DFT results

With BEEF-vdW, we obtain for the (110) surface of Sn4BiTe5 [I4/m] (7.0 Å film) (remark: doubtful: it includes the strain energy of another functional's geometry) a surface energy γ of 0.3 J m-2.

Calculations on a (11-20)-oriented trigonal Co2 Fe3 Ni1 surface [P3m1] (d_slab = 7.3 Å) with PET-OMat-S (machine-learned potential) (remark: not the ground state) yield a surface energy γ of 2.4 J m-2.

With DFT (LDA), we obtain for a (001)-oriented cubic Al12 Ti1 surface [Im-3] (d_slab = 7.6 Å) (remark: doubtful: it includes the strain energy of another functional's geometry) a surface energy γ of 1.1 J m-2.

Calculations on a (100)-oriented tetragonal ordered Ca3Ga0.5Al0.5 surface [I4/mmm] (d_slab = 10.5 Å) with MACE-MPA-0 (machine-learned potential) yield a surface energy γ of 0.5 J m-2.

Calculations on a (110)-oriented monoclinic C1 Cl1 O2 Pb1 surface [C2/m] (d_slab = 16.6 Å) with hybrid DFT (HSE06) yield a surface energy γ of 0.1 J m-2.

With MACE-MPA-0 (machine-learned potential), we obtain for a (11-20)-oriented rhombohedral I1 Na2 O6 Sc1 surface [R-3] (d_slab = 8.2 Å) a surface energy γ of 1.2 J m-2.

Calculations on a (11-20)-oriented trigonal Li1 Na1 Te2 Zn1 surface [P3m1] (d_slab = 11.0 Å) with PET-MAD-S 1.6 (machine-learned potential) yield a surface energy γ of 0.3 J m-2.

With DFT (r2SCAN), we obtain for the (100) surface of Cs2TlCl5 [I4mm] (7.7 Å film) a surface energy γ of 0.1 J m-2.